Computed values

Pt$_\text{Al}$ in cubic AlSb was studied in hybrid DFT (HSE06), where its E$_{ZPL}$ (electron capture, initial charge 0) equals 1.09 eV, its relaxation energy for electron capture in charge state 0 equals 0.19 eV, its ⟨ħω⟩ (e⁻ capture, initial q = 0) equals 25 meV, its S (Huang–Rhys, lower bound) for e⁻ capture at q = 0 equals 7.9, its classical NMP barrier (e⁻ capture, initial charge state 0) equals 1.04 eV and its emission peak energy for radiative electron capture in charge state 0 equals 0.90 eV.
Within LAK on r2SCAN geometries, an O atom (bonded to 3 In and 1 Ga; 3.95 Å from the defect) at interstitial H (charge -1; as a hydroxyl; nearest metals In at 2.6 Å, In at 2.6 Å, In at 2.7 Å, Ga at 3.1 Å and In at 3.1 Å) in amorphous In-Ga-Zn oxide (In:Ga:Zn = 4:1:1) (remark: such values missed their lab check; a learned potential made the glass; metals trap two of the electrons, and in HSE06 such forms are almost never as stable as charge +1; includes a lasting rearrangement of the glass) is found to have a ¹⁷O C_Q of -2.86 MHz.
Within harmonic transition-state theory on r2SCAN+rVV10//rev-vdW-DF2, the reaction Ni(EtCp)2* → Ni(cyclo[C(CHCH3)CHCHCHCH])(EtCp)* + H* on Ni/Si-terminated NiSi(111) precovered with 2.6 N(CH3)2 per nm² (1.54 nm² cell) (remark: the same calculation in rev-vdW-DF2 missed its lab check on clean surfaces' barriers; any barrier to entering the layer is left out; may be too fast, as any rise to the separated fragments isn't counted) is found to have a log10(reaction probability per collision from the gas) at 300 °C, site blocking by the layer ignored of -4.0.
Within LAK ΔSCF on r2SCAN geometries, a Zn atom (neighbours O at 1.91, 1.93 and 2.05 Å; H at 1.70 Å; nearest metal Zn at 2.52 Å; 1.7 Å from the defect) at an O vacancy holding one H (charge +1; as H on metal; the missing O was bonded to 1 In and 3 Zn; nearest metals Zn at 1.9 Å, Zn at 2.3 Å, Zn at 2.5 Å, In at 2.8 Å and Zn at 3.8 Å) in amorphous In-Ga-Zn oxide (In:Ga:Zn = 2:1:2) (remark: not checked against measurements; a learned potential made the glass; without the cell's charged background, about 0.2 eV higher per unit of positive charge) is found to have a Zn 2p XPS binding energy shift vs. the mean over Zn atoms in the defect-free film of 0.32 eV.